DFT results

r2SCAN meta-GGA run on Mg2Cu3SbO6 (R-3c), -1.6% biaxial strain in the (10-10) plane finished: lattice strain Δd/d0 of the (10-10) planes = 1.253 %
r2SCAN meta-GGA run on Ca2AuO2I (R-3m), ε_biax = +0.75% in the (10-10) plane finished: lattice strain Δd/d0 of the (10-10) planes = -0.582 %
r2SCAN meta-GGA run on Zr3TaNb8 (R3m), ε_biax = +0.5% in the (10-10) plane finished: lattice strain Δd/d0 of the (10-10) planes = -0.678 %